DFT results

L10 PtZn in No. 123, -3.6% biaxial strain in the (001) plane, other dimensions held by GGA-PBE → mean nearest-neighbour distance 2.640 Å, minimum first-shell coordination distance d$_{min}$ of Pt 2.640 Å, longest Pt bond length in the first coordination shell 2.771 Å
CaSn$_{3}$O$_{4}$, nanosheet, +1% biaxial strain in its plane by GGA-PBE → mean nearest-neighbour distance 2.197 Å, distance between the outermost atomic planes 2.207 Å, minimum first-shell coordination distance d$_{min}$ of O 2.125 Å, longest O bond length in the first coordination shell 2.346 Å
tetragonal Al$_{3}$As$_{2}$Sb in No. 119, on the lattice of Ga3As2Sb by GGA-PBEsol → mean nearest-neighbour distance 2.496 Å, mean Al-site bond distance (CN = 4) 2.520 Å
trigonal Mg$_{2}$PI in No. 156, on the lattice of Mg2PBr by GGA-PBE → mean nearest-neighbour distance 2.581 Å, mean I-site bond distance (CN = 4) 2.904 Å
tetragonal Ge$_{2}$ZrSiO$_{6}$ in No. 123, on the lattice of Ge2ZrTiO6 by GGA-PBE → mean nearest-neighbour distance 2.040 Å, mean Si-site bond distance (CN = 6) 1.912 Å
CdMnTe2 in Cm, +0.75% shear strain between [100] and [010] by GGA-PBEsol → mean nearest-neighbour distance 2.704 Å, minimum first-shell coordination distance d$_{min}$ of Cd 2.790 Å, longest Cd bond length in the first coordination shell 2.812 Å
tetragonal HfZrSi$_{2}$O$_{8}$ in No. 119, +2.4% uniaxial strain along [100], other dimensions held by GGA-PBE → mean nearest-neighbour distance 1.730 Å, minimum first-shell coordination distance d$_{min}$ of Zr 2.149 Å, longest Zr bond length in the first coordination shell 2.295 Å
orthorhombic MgHgSeTe in No. 25, on the lattice of CdHgSeTe by GGA-PBE → mean nearest-neighbour distance 2.738 Å, mean Mg-site bond distance (CN = 4) 2.750 Å
rhombohedral BaAl$_{2}$HfO$_{6}$ in No. 146, on the lattice of BaFe2HfO6 by GGA-PBE → mean nearest-neighbour distance 1.970 Å, mean radius of the first coordination shell around the aluminum site 2.005 Å
monoclinic HfSSe in No. 12, +2.25% shear strain between [010] and [001] by PBE+D3(BJ) → mean nearest-neighbour distance 2.574 Å, minimum first-shell coordination distance d$_{min}$ of Hf 2.537 Å, longest Hf bond length in the first coordination shell 2.666 Å
Laves phase RbBi$_{2}$, +2% biaxial strain in the (001) plane, other dimensions held by GGA-PBE → mean nearest-neighbour distance 3.660 Å, minimum first-shell coordination distance d$_{min}$ of Rb 4.042 Å, longest Rb bond length in the first coordination shell 4.263 Å
monoclinic Co$_{3}$PtNi$_{4}$Si$_{4}$ in No. 6, +3.6% shear strain between [010] and [100] by GGA-PBE → mean nearest-neighbour distance 2.306 Å, minimum first-shell coordination distance d$_{min}$ of Ni 2.316 Å, longest Ni bond length in the first coordination shell 2.815 Å
Bi3SbTe6, sheet, +1% biaxial strain in its plane by GGA-PBEsol → mean nearest-neighbour distance 3.051 Å, distance between the outermost atomic planes 7.409 Å, minimum first-shell coordination distance d$_{min}$ of Sb 2.958 Å, longest Sb bond length in the first coordination shell 3.199 Å
orthorhombic NbWMo$_{2}$S$_{8}$ in No. 25, +1.5% shear strain between [100] and [001] by r2SCAN+D3(BJ) → mean nearest-neighbour distance 2.406 Å, minimum first-shell coordination distance d$_{min}$ of W 2.404 Å, longest W bond length in the first coordination shell 2.417 Å
hexagonal Mn$_{2}$SeTe in No. 187, -3.6% uniaxial strain along [0001], other dimensions held by GGA-PBEsol → mean nearest-neighbour distance 2.628 Å, minimum first-shell coordination distance d$_{min}$ of Mn 2.595 Å, longest Mn bond length in the first coordination shell 2.764 Å
monoclinic Li$_{4}$ZrCO$_{6}$ in No. 5, on the lattice of Li4TiCO6 by r²SCAN → mean nearest-neighbour distance 1.661 Å, mean Zr-site bond distance (CN = 3) 1.934 Å